First-principles data

At the r2SCAN-D4//ωB97X-D3(BJ) level, the gas-phase electron-impact dissociative ionization Sn(O)H + e⁻ → H⁺ + SnO + 2e⁻ (remark: not checked against measurements) shows a thermochemical onset at 0 K of 14.54 eV.

According to scalar-relativistic CCSD(T), a single gas-phase pair of neutral Fe and Te atoms (lowest electronic state found, unrestricted calculation) (remark: unlike r2SCAN's) has an excess of α over β electrons at an interatomic distance of 1 Å of 0.00 and an excess of α over β electrons at an interatomic distance of 1.5 Å of 4.

According to DFT-r2SCAN, the inversion domain boundary of Holt's type on (10-10) in BN in P6_3mc (periodic images 31 Å apart) (remark: not checked against measurements) has a calculated narrowing of the energy gap E_g of 1.767 eV, a VBM shift relative to the perfect crystal of 1.261 eV and a conduction-band-edge shift with respect to the defect-free crystal, ΔE_CBM of -0.506 eV.

According to r2SCAN+rVV10, the reaction MoOF4 → MoOF3* + F* on clean W(110) (lateral cell area: 1.13 nm²) (remark: other bonds change too) has an atoms-in-molecules (AIM) charge of the reacting W atom at the transition state of 0.26 e, an atoms-in-molecules (AIM) charge of the reacting Mo atom at the transition state of 1.89 e and an atoms-in-molecules (AIM) charge of the reacting F atom at the transition state of -0.70 e.

At the DFT-r2SCAN level, an O atom (bonded to 1 Ga and 2 Zn; 2.99 Å from the defect) at an O vacancy holding one H (charge +1; as H on metal; the missing O was bonded to 1 Ga and 2 Zn; nearest metals Ga at 1.8 Å, Zn at 2.0 Å, Zn at 2.5 Å, Zn at 3.5 Å and Zn at 3.7 Å) in amorphous oxide with a metal composition of In:Ga:Zn = 1:1:2 (remark: such values missed their lab check; a learned potential made the glass) shows a C_Q (e²qQ/h) of ¹⁷O of 4.93 MHz and a quadrupole asymmetry parameter η of 0.66.

At the transition-state theory with Eckart tunneling on PW6B95-D3(BJ)//ωB97X-D3(BJ) level, the gas-phase ligand exchange Ru(C2H5)Cp(CO)2 + SiH2Cl2 → RuCpCl(CO)2 + SiH2ClCH2CH3 (remark: not checked against measurements; part of the path wasn't followed, so the barrier may be higher) shows a log10 k at 100 °C (high-pressure limit, k in cm³ molecule⁻¹ s⁻¹) of -32.4, a log10 k at 200 °C (high-pressure limit, k in cm³ molecule⁻¹ s⁻¹) of -28.8, a log10 k at 300 °C (high-pressure limit, k in cm³ molecule⁻¹ s⁻¹) of -26.4 and a log10 k at 400 °C (high-pressure limit, k in cm³ molecule⁻¹ s⁻¹) of -24.7.

According to r2SCAN + T-matrix and Boltzmann transport, a Pd-on-Si substitution (Pd_Si) in 3C-SiC (1×10²⁰ cm⁻³ of defects in the +2 charge state, neglecting phonon-carrier scattering) (remark: this method missed its lab check on dopants that give free carriers; the defect's scattering is probably a little low; may not be converged in the phonon mesh) has a lattice thermal conductivity κ_L at 300 K including only the force-constant perturbation of the defect of 310 W/m-K.

At the HSE06-D3(BJ)//r2SCAN+rVV10 level, the reaction Zn(acac)* + Hacac(g) → Zn(acac)2* + H* (on O) at a top Zn atom (originally bonded to 3 O) on clean (10-10)-oriented slab of wurtzite ZnO (lateral cell area of 1.34 nm²) (remark: not checked against measurements; a state may be metastable; crowded by its periodic images) shows an energy of reaction for ligand uptake of -1.67 eV.

At the DFT (LDA) level, an AbA-CbC-stacked antiparallel bilayer with WS2 on top of MoS2 (stacking read from the bottom up, capitals denote anions, lattice-matched by strain, electrostatically doped in a symmetric double-gate geometry, carrier temperature 300 K, ions clamped) (remark: not checked against measurements; rough if the carriers fill a light pocket) shows an E_F relative to the VBM (p_s = 3×10¹³ cm⁻²) of -59 meV, an E_F relative to the VBM (p_s = 1×10¹³ cm⁻²) of -4 meV, an E_F relative to the VBM (p_s = 0.3×10¹³ cm⁻²) of 35 meV, a Fermi energy measured from the conduction band edge at a sheet electron density of 0.3×10¹³ cm⁻² of -71 meV, a Fermi energy measured from the conduction band edge at a sheet electron density of 1×10¹³ cm⁻² of -47 meV and a Fermi energy measured from the conduction band edge at a sheet electron density of 3×10¹³ cm⁻² of -14 meV.

At the r2SCAN ΔSCF on r2SCAN+rVV10 geometries level, a C atom (in C2H5; bonded to 3 H and C) of the adsorbed product of the step ZnEt2 → ZnEt* + Et* on Ru(0001) with one hcp-bound O atom per four top-layer Ru atoms (2×2 periodicity) (at a coverage of 0.99/nm²) (remark: not checked against measurements; the product may have lower forms) shows a ΔBE (C 1s, adsorbate-free surface WF added) vs. C bonded to 3 H and C in DEZn gas of -0.81 eV, an initial-state part of the C 1s shift (relative to C bonded to 3 H and C in gaseous ZnEt2, after adding the adsorbate-free surface's work function) of 1.89 eV and a final-state (screening) part of the C 1s shift (relative to C bonded to 3 H and C in gaseous ZnEt2, after adding the adsorbate-free surface's work function) of -2.70 eV.

According to DFT-r2SCAN, an O atom (bonded to 4 Zn; 3.84 Å from the defect) at interstitial H (charge -1; as a hydroxyl; nearest metals Zn at 2.4 Å, Zn at 2.5 Å, Ga at 2.8 Å, Ga at 2.9 Å and Zn at 2.9 Å) in amorphous In-Ga-Zn oxide (In:Ga:Zn = 1:3:6) (remark: such values missed their lab check; a learned potential made the glass; it may ionize in a larger cell; metals trap two of the electrons, and in HSE06 such forms are almost never as stable as charge +1) has a C_Q (e²qQ/h) of ¹⁷O of -2.13 MHz and a quadrupole asymmetry parameter η of 0.77.

At the LAK level, anti-Th3P4-type La4Sb3 (crystal structure from r2SCAN) (remark: without dispersion, so weakly bound layers or chains may lie too far apart) shows a specific Sharvin conductance, (001) plane of 0.299 ×10¹⁵ S/m², a specific Sharvin conductance, (110) plane of 0.288 ×10¹⁵ S/m² and a specific Sharvin conductance, (111) plane of 0.291 ×10¹⁵ S/m².

At the ωB97M-V/SMD//B3LYP-D4 level, the aqueous cleavage of the Sb-O bond of Sb(OH)2-OSb(OH)2 (a cluster model of the native oxide of a III-V compound of Sb) by OH⁻ (3 further explicit waters, etchant at 1 mol/L, associative path) (remark: this method missed its lab check) shows an E_elec(RC) rel. to isolated reactants of -69.4 kJ/mol, an electronic energy change from the isolated reactants to the first TS (antimony–oxygen bond formation and hydrogen transfer) of -44.8 kJ/mol, an E_elec rel. to isolated reactants (INT, adduct) of -72.4 kJ/mol, an electronic energy of the second transition state relative to the separated reactants (Sb-O forms and Sb-O breaks) of -45.1 kJ/mol and an electronic energy ΔE of the product complex referenced to the free reactants of -65.4 kJ/mol.

At the rev-vdW-DF2 level, BH2 on Ir(111) with 7.8 preadsorbed F atoms per nm² (simulation cell of 1.03 nm² in the surface plane) shows a d_min(B–Ir), adsorbate B to surface Ir of 2.06 angstrom, a d_min(H–Ir), adsorbate H to surface Ir of 1.80 angstrom and a largest B-H bond length inside the adsorbate of 1.36 angstrom.

According to r2SCAN+rVV10, Zn-Si co-doped wurtzite AlN with 16.7% Zn and 16.7% Si on the cation sites ((0001)-oriented film at -1% biaxial strain, single Al32Zn8Si8N48 special quasirandom structure) has a (Z*_11 + Z*_22)/2 of Al, mean, with axis 3 along c of 2.59 e, a mean Z*_33 of Al (3 ∥ c) of 2.72 e, a (Z*_11 + Z*_22)/2 of Zn, mean, with axis 3 along c of 1.76 e, a mean Z*_33 of Zn (3 ∥ c) of 1.90 e, a (Z*_11 + Z*_22)/2 of Si, mean, with axis 3 along c of 3.13 e and a mean Z*_33 of Si (3 ∥ c) of 3.22 e.

According to LAK on r2SCAN geometries, an O atom (bonded to 2 In, 1 Ga and 1 Zn; 2.90 Å from the defect) at interstitial H (charge -1; as H on metal; nearest metals Zn at 1.7 Å, In at 1.8 Å, Ga at 2.9 Å, Zn at 3.0 Å and In at 3.2 Å) in InGaZnO4 in the amorphous state (remark: such values missed their lab check; a learned potential made the glass; usually not the lowest form at this charge; includes a lasting rearrangement of the glass) has a C_Q (e²qQ/h) of ¹⁷O of -2.47 MHz.

According to DFT-r2SCAN, the H-F pair (H_i–F_i) in α-quartz SiO2 in P3_221 (charge 0, atom: O with 1 H at 0.97 Å and 1 Si at 1.65 Å, 1.0 Å from the defect) has a net Bader charge on O in the ground state of -1.50 e and an O Bader charge variation ΔQ with respect to the perfect lattice of 0.12 e.

At the r2SCAN+rVV10 level, initially clean rutile TiO2(110) with 1.7 adsorbed HCl molecules per nm² (lateral cell area of 1.15 nm²) (remark: sensitive to the slab's thickness) shows a mean net atomic charge (Bader) before modification, surface Ti that gains 1 added Cl neighbours of 2.33 e, a final-state mean Bader charge of surface titanium bonded to 1 added Cl of 2.32 e, a ⟨d(Ti–O)⟩ of the intact back bonds before modification for surface Ti bonded to 1 of the added Cl atoms of 1.911 angstrom and a mean Ti–O back-bond length after modification, intact back bonds of surface Ti bonded to 1 added Cl of 1.994 angstrom.

At the HSE06 on r2SCAN geometries level, an In atom (bonded to 5 O; 2.87 Å from the defect) at interstitial H (charge -1; as H on metal; nearest metals Ga at 1.6 Å, Ga at 2.5 Å, Ga at 2.5 Å, In at 2.9 Å and Ga at 3.2 Å) in amorphous InGaO_x (In/Ga = 1/1) (remark: such values missed their lab check, which had only other elements; a learned potential made the glass; usually not the lowest form at this charge) shows a ¹¹⁵In nuclear quadrupole coupling constant (C_Q) of -156 MHz.

According to DFT-PBEsol, randomly placed S atoms on C sites in TaC in Fm-3m (defect-to-lattice-site ratio 12.0:100, corresponding to 24% of the carbon positions) has a smallest nearest-neighbour separation between sulfur atoms of 2.77 angstrom, a minimum interatomic distance r_min for S-C pairs of 2.95 angstrom, a minimum interatomic distance r_min for S-Ta pairs of 2.30 angstrom, a smallest nearest-neighbour separation between carbon atoms of 3.04 angstrom, a minimum interatomic distance r_min for C-Ta pairs of 2.03 angstrom and a smallest nearest-neighbour separation between tantalum atoms of 2.67 angstrom.

According to r2SCAN with semicore states, an In atom (bonded to 4 O at 2.06 to 2.16 Å) in amorphous oxide with a metal composition of In:Ga:Zn = 2:2:1 (undefected host, quenched structure no. 2) (remark: such values missed their lab check, which had only other elements; a learned potential made the glass) has a ¹¹⁵In nuclear quadrupole coupling constant (C_Q) of -328 MHz.

According to HSE06 + transition-state theory with a kT/h prefactor, regular network Ga-O bond near the interface of a-InGaZnO4 with an a-HfO2 overlayer (1.4 Å into the amorphous InGaZnO4 from interface 1, total charge 0, reaction: among the atoms of Ga-O + H2, a step that breaks Ga-H, Ga-H and O-H and forms Ga-H, Ga-H and O-H) (remark: one path at one site in one model; a more direct path may be much lower; not checked against measurements) has a log10 of the zero-point-energy-corrected forward reaction frequency in Hz (s⁻¹) at 125 °C of 2.5, a log10 of the zero-point-energy-corrected forward reaction frequency in Hz (s⁻¹) at 400 °C of 7.0, a log10 of the ZPE-corrected reverse rate constant in s⁻¹ at 125 °C of -2.5 and a log10 of the ZPE-corrected reverse rate constant in s⁻¹ at 400 °C of 4.0.

At the r2SCAN+rVV10 level, a free-standing rock-salt (Fm-3m) MgO(110) slab with 10 cation layers (2 by 2 cell, top and bottom faces each with 2 × (O removed, NH put in its place) per 50 Å² cell) (remark: not checked against measurements; sensitive to the arrangement of H) shows a layer-resolved ECoN, cation layer 7 from the higher-E_vac surface of 6.0, a layer-resolved ECoN, cation layer 8 from the higher-E_vac surface of 6.0, a layer-resolved ECoN, cation layer 9 from the higher-E_vac surface of 5.9 and a layer-resolved ECoN, cation layer 10 from the higher-E_vac surface of 3.9.

At the B3LYP-D4/C-PCM level, the second transition state in the aqueous cleavage of the Si-N bond of Si(OH)3-NHSiH3 (a cluster model of silicon nitride) by HO2⁻ (keeping its O-O bond) (3 further explicit waters, etchant at 1 mol/L, associative path; at this point: H transfer) shows a Si–N(leaving group) distance of 1.907 angstrom and an imaginary frequency magnitude of 926 cm^-1.

According to HISS + transition-state theory with r2SCAN prefactors, interstitial H in amorphous In-Zn oxide (In:Zn = 1:5) (mean over samples) (remark: a learned potential made the glass; the activation energy is too high, to judge by measurements) has a log10 of the defect diffusivity in cm²/s, charge +1, 100 °C of -17.8, a log10 of the defect diffusivity in cm²/s, charge +1, 200 °C of -14.3, a log10 of the defect diffusivity in cm²/s, charge +1, 300 °C of -12.1 and a log10 of the defect diffusivity in cm²/s, charge +1, 400 °C of -10.5.

According to DFT-r2SCAN, (20-23)[1-210] symmetric tilt grain boundary in hcp Os has a maximum interstitial hole radius (hole center to nearest nucleus) of 2.27 angstrom.

At the r2SCAN+rVV10 level, the reaction AlCl3(g) → AlCl2* + Cl* (dissociative adsorption) at the two atoms of one dimer (bare Si and bare Si) on otherwise Cl-covered Si(001)-2×1 (2.36 nm² cell) shows an out-of-plane dipole moment change per cell from the starting surface to the transition state (outward positive) of -0.19 e Å, a q_Hirshfeld(reacting Al) at the TS of 0.36 e, a q_Hirshfeld(reacting Cl) at the TS of -0.06 e and a change in the cell's outward dipole (with the products adsorbed, from the surface before the step) of -0.14 e Å.

At the B2GP-PLYP-D3(BJ)//ωB97X-D3(BJ) level, the vapor-phase elimination of atomic Cl from ZrF2Cl2 to give ZrF2Cl (remark: not checked against measurements) shows a bond strength (BDE, 0 K) of 5.03 eV.

At the rev-vdW-DF2//r2SCAN+rVV10 level, the reaction C5H15N2Si* + H* → CH4 + C4H12N2Si* at a full inhibitor layer of tris(dimethylamino)(methyl)silane (bound by SiMe(NMe2)3 + H* → SiC5H15N2* + C2H7N; 1.8 per nm²) on OH-terminated amorphous Al2O3 (7.2 OH nm⁻²) (lateral cell area: 1.11 nm²) (remark: r2SCAN+rVV10 missed its lab check on layers' densities and losses; one patch of a glass that a learned potential made; the slab has a lower form) shows a reaction barrier of 1.58 eV, a reaction energy to the adsorbed products of -0.28 eV, a reaction energy after desorption of the gaseous product of -0.09 eV and a product desorption energy of 0.20 eV.

According to r2SCAN+rVV10, Sm-doped m-HfO2 (P21/c), 18.8 cat% Sm, with 4.69% compensating O vacancies (cell and ions relaxed to zero stress, single Hf26Sm6O61 SQS cell) has a mean Bader net atomic charge on samarium of 2.19 e, a mean Bader net atomic charge on hafnium of 2.71 e and a mean Bader net atomic charge on oxygen of -1.37 e.

At the RPBE//rev-vdW-DF2 level, the reaction Zn(Me-amd)(C2H5)* → Zn(C2H5)* + Me-amd* on Cu(111) (Me-amd: N,N'-dimethylacetamidinate) (remark: no saddle, as the path falls straight to the products; a reactant or product has no intact minimum) shows an E_max(proposed path) − E(gas-phase reactant) of -0.04 eV.

According to optB88-vdW//r2SCAN+rVV10, the reaction Ru(PhEt)(Et-chd) → RuC8H12(H)* + C8H10* (addition of the surface's N-H to its Et-chd ligand and its Ru, with what it took from the surface in brackets, in which further bonds part too; Ru(PhEt)(Et-chd) = (1-ethyl-1,4-cyclohexadiene)(ethylbenzene)ruthenium) on β-phase Si3N4(0001) covered by 6.0 OH and 6.0 NH per nm² (lateral cell area: 1.50 nm²) (remark: r2SCAN+rVV10 missed its lab check on barriers; a higher saddle may lie on the way; a lower path may exist; a spin crossing wasn't calculated; the slab has a lower form) has a reaction barrier from the adsorbed state of 2.52 eV and a transition-state level, with the zero of energy at the separated reactants of 1.47 eV.